First-principles data

* MoW₂Se₃Te₃ in P3m1, at 4 gigapascals: rev-vdW-DF2 D(E) averaged from about 0.2 eV below to about 0.2 eV above EF 0.363 states/eV per atom
* KRb2Pb2Cl8 in P-1: PET-MAD-S 1.6 (machine-learned potential) formation energy from the elements -1.66 eV/atom
* CrPd9Au2 in I4/mmm, I4/mmm order with 67% unlike pairs: mBEEF (remark: doubtful) D(E) averaged from about 0.4 eV below to about 0.4 eV above EF 1.156 states/eV per atom, maximum local spin moment 3.522 μ_B
* U₂OsC₂ in I4/mmm, (001) biaxial strain, ε = +3.6%: r2SCAN (remark: doubtful) mean atomic volume 15.7 Å^3/atom